Computed values

SevenNet-l3i5 (machine-learned potential) run on Ba2MgBi2 [#36] finished: bulk modulus B0 = 21 GPa